ScPd2Cu, (100) film, ~10 Å thick ({110} of the parent tetragonal lattice) by r2SCAN → work function 3.86 eV